Calculations on CaIr4In2Sn4 [I-42m] with r2SCAN yield a magnitude of the In quadrupole coupling constant of 457 MHz, a highest In NQR frequency of 73.6 MHz, an electric field gradient (EFG) Vzz at tin nuclei of -31.5 ×10²¹ V/m² and a ηQ(Sn) of 0.01.
With r²SCAN+rVV10, we obtain for CsSnICl2 [P21/m] a magnitude of the Cl quadrupole coupling constant of 24.4 MHz and a highest Cl NQR frequency of 12.2 MHz.
With r2SCAN, we obtain for La2NiAgC [P4/mmm] a magnitude of the Ni quadrupole coupling constant of 22.0 MHz, a highest Ni NQR frequency of 11.0 MHz, an electric field gradient (EFG) Vzz at silver nuclei of -3.96 ×10²¹ V/m², a ηQ(Ag) of 0.00, an electric field gradient (EFG) Vzz at carbon nuclei of -2.74 ×10²¹ V/m² and a ηQ(C) of 0.00.
Calculations on PdGaAl [I4mm, No. 107] with r2SCAN yield a magnitude of the Ga quadrupole coupling constant of 22.3 MHz, a highest Ga NQR frequency of 11.1 MHz, an electric field gradient (EFG) Vzz at aluminum nuclei of -1.59 ×10²¹ V/m², a ηQ(Al) of 0.00, a magnitude of the Al quadrupole coupling constant of 5.63 MHz and a highest Al NQR frequency of 1.69 MHz.
With r2SCAN, we obtain for Hf₂TaVGe₂ [Immm, No. 71] a magnitude of the Ta quadrupole coupling constant of 971 MHz, a highest Ta NQR frequency of 207 MHz, an electric field gradient (EFG) Vzz at vanadium nuclei of -3.81 ×10²¹ V/m², a ηQ(V) of 0.28, a magnitude of the V quadrupole coupling constant of 4.79 MHz and a highest V NQR frequency of 1.02 MHz.
With r²SCAN+rVV10, we obtain for UIClF [R3m, No. 160] a magnitude of the Cl quadrupole coupling constant of 0.250 MHz, a highest Cl NQR frequency of 0.126 MHz, an electric field gradient (EFG) Vzz at fluorine nuclei of -4.28 ×10²¹ V/m² and a ηQ(F) of 0.01.
Calculations on TiMn₂Rh₃ [P4/mmm, No. 123] with r2SCAN yield a magnitude of the Mn quadrupole coupling constant of 1.46 MHz and a highest Mn NQR frequency of 0.438 MHz.
With r2SCAN, we obtain for NaTb(SO₄)₂·H₂O [P3₁21, No. 152] a magnitude of the H quadrupole coupling constant of 0.289 MHz, a highest H NQR frequency of 0.225 MHz, an electric field gradient (EFG) Vzz at sulfur nuclei of -0.41 ×10²¹ V/m², a ηQ(S) of 0.80, a magnitude of the S quadrupole coupling constant of 0.688 MHz and a highest S NQR frequency of 0.379 MHz.